- monoclinic HfO2, Sc–Li defect pair (Sc_Hf–Li_i), charge +1, spin 1/2, about C1 symmetry, nucleus: Hf with 7 O at 2.04 to 2.21 Å, 2.21 Å from the atom with the most spin: PBEsol on HSE06 geometries net spin on the atom (in its Voronoi cell) -0.009 electrons
- 4H-SiC (P63mc), Sc–F defect pair (Sc_Si–F_i), 4H polytype, charge -1, spin 1/2, on the quasi-cubic site of Si, about C1 symmetry, nucleus: Si with 4 C at 1.87 to 1.91 Å, 1.89 Å from the atom with the most spin: r²SCAN on HSE06 geometries (remark: this charge is never the stable one) net spin on the atom (in its Voronoi cell) -0.002 electrons
- diamond cubic Si (Fd-3m), Bi–S defect pair (Bi_Si–S_Si), charge 0, spin 1/2, about Cs symmetry, nucleus: Si with 1 S at 2.30 Å and 3 Si at 2.33 to 2.36 Å, 4.0 Å from the atom with the most spin: PBEsol on HSE06 geometries (remark: probably depends on the cell's size) net spin on the atom (in its Voronoi cell) 0.064 electrons
- zinc-blende GaP, S–vacancy defect pair (S_P–V_Ga), charge 0, spin 1, about C3v symmetry, nucleus: Ga with 4 P at 2.36 to 2.37 Å, 4.63 Å from the atom with the most spin, mean of 3 alike: HSE06 hybrid DFT net spin on the atom (in its Voronoi cell) -0.001 electrons, net s spin on the atom (in its PAW sphere) -0.001 electrons, net p spin on the atom (in its PAW sphere) -0.002 electrons, net d spin on the atom (in its PAW sphere) 0.001 electrons
- HfSiO4 (I41/amd), Co at the Hf position (Co_Hf), charge -2, spin 3/2, about Cs symmetry, nucleus: O with 1 Si at 1.60 Å, 1 Co at 2.05 Å and 1 Hf at 2.16 Å, 2.05 Å from the atom with the most spin: r²SCAN on HSE06 geometries net spin on the atom (in its Voronoi cell) 0.036 electrons
- β-Ga2O3 (C2/m), Fe on Ga's site next to Ge on Ga's site, charge +1, spin 5/2, on the Ga site with 4 O at a mean 1.84 Å and the Ga site with 6 O at a mean 2.00 Å, about C1 symmetry, nucleus: Ge with 4 O at 1.75 to 1.77 Å, part of the defect, 3.51 Å from the atom with the most spin: r²SCAN on HSE06 geometries net spin on the atom (in its Voronoi cell) 0.003 electrons
- zinc-blende GaAs (F-43m), Si–vacancy defect pair (Si_As–V_As), charge -1, spin 1/2, about C1 symmetry, nucleus: Ga with 4 As at 2.45 to 2.46 Å, 4.13 Å from the atom with the most spin: HSE06 hybrid DFT (remark: this charge is never the stable one) net spin on the atom (in its Voronoi cell) 0.028 electrons, net s spin on the atom (in its PAW sphere) 0.009 electrons, net p spin on the atom (in its PAW sphere) 0.012 electrons, net d spin on the atom (in its PAW sphere) 0.003 electrons
- ZrHfO4 (Pc), F–W defect pair (F_O–W_Hf), polar orthorhombic phase, Hf and Zr in alternate (001) planes, charge +1, spin 1, on the O site with 2 Hf and 1 Zr at a mean 2.11 Å, about C1 symmetry, nucleus: Hf with 7 O at 2.03 to 2.24 Å, 3.42 Å from the atom with the most spin: r²SCAN on HSE06 geometries net spin on the atom (in its Voronoi cell) 0.005 electrons
- cubic diamond (C), S–C defect pair (S_C–C_i), charge +1, spin 1/2, about C1 symmetry, nucleus: C with 4 C at 1.51 to 1.56 Å, 2.26 Å from the atom with the most spin: r²SCAN on HSE06 geometries net spin on the atom (in its Voronoi cell) 0.032 electrons
- wurtzite AlN (P63mc), Y on Al's site next to interstitial N, charge 0, spin 1/2, about Cs symmetry, nucleus: Y with 6 N at 2.16 to 2.86 Å, part of the defect, 2.28 Å from the atom with the most spin: HSE06 hybrid DFT net spin on the atom (in its Voronoi cell) 0.046 electrons, net s spin on the atom (in its PAW sphere) -0.002 electrons, net p spin on the atom (in its PAW sphere) 0.030 electrons, net d spin on the atom (in its PAW sphere) 0.043 electrons, net f spin on the atom (in its PAW sphere) 0.011 electrons
- rock-salt MgO, Re at the Mg position (Re_Mg), charge +3, spin 1, about D4h symmetry, nucleus: Re with 6 O at 1.95 to 2.02 Å, part of the defect and with the most spin: r²SCAN on HSE06 geometries net spin on the atom (in its Voronoi cell) 1.426 electrons
- A-type La2O3, N–Si defect pair (N_O–Si_La), charge -1, spin 1/2, on the O site with 4 La at a mean 2.39 Å, about C1 symmetry, nucleus: La with 7 O at 2.32 to 2.79 Å, 3.86 Å from the atom with the most spin: PBEsol on HSE06 geometries (remark: this charge is never the stable one; the cell is far too small for this state) net spin on the atom (in its Voronoi cell) 0.008 electrons